Simulation summary

[r2SCAN+rVV10] a-SiO₂ with CH₃ bonded to surface Si at 4.1 groups/nm², Cl atom (bonded to Hf; Cl-Hf 2.40 Å; one of 2 alike) of intact adsorbed HfCl4, coverage 0.69 per nm² (remark: one small patch, and a learned potential made the glass; at best metastable, as a reacted form is lower): height z (z = 0 at the top heavy atom of the adsorbate-free surface) = 0.1 angstrom
[r2SCAN+rVV10] bare RuAl(110), O atom (in C4O4W; bonded to C, and to Ru of the surface; O-C 1.19 Å, O-surface Ru 2.29 Å) of reacted W(CO)6 (split into C4O4W (on Al and Ru) and 2 × CO (on Ru)), coverage 1.00 per nm² (remark: other products may be lower): height z (z = 0 at the top heavy atom of the adsorbate-free surface) = 2.3 angstrom